* pristine GaN(10-10), recoil ejection of Ga from the surface, individual trajectory of gallium recoiling perpendicularly outward from 0.26 Å below the slab's highest atom, initial kinetic energy 10.3 eV, 3 Ga–N bonds to the surface, 0 K, 0.99 nm² cell: r2SCAN molecular dynamics normal translational energy En of Ga at time 9.87 fs 9.24 eV, normal translational energy En of Ga at time 21.14 fs 7.03 eV, normal translational energy En of Ga at time 34.19 fs 5.25 eV, normal translational energy En of Ga at time 46.35 fs 4.50 eV, normal translational energy En of Ga at time 62.44 fs 3.49 eV, normal translational energy En of Ga at time 79.28 fs 2.66 eV